Calculated properties

CCHO* → CCO* + H* on Ru(10-11)
functional: optB88-vdW//rev-vdW-DF2
remark: the same calculation in rev-vdW-DF2 missed its lab check
activation barrier from the adsorbed reactant: 0.61 eV